Crystal & System & Theory & Remark & Sn-projected weight of the conduction-band edge [%] & CB edge exchange splitting (minority spin minus majority spin) [eV] \\
\hline
InP (F-43m) with Sn on 6.25% of the In sites (1.2×10²¹ cm⁻³) & periodic array of neutral dopants, at the undoped r2SCAN+rVV10 lattice, no spin-orbit coupling & HSE06 on r²SCAN geometries & not checked against measurements & 6.9 & 0.102 \\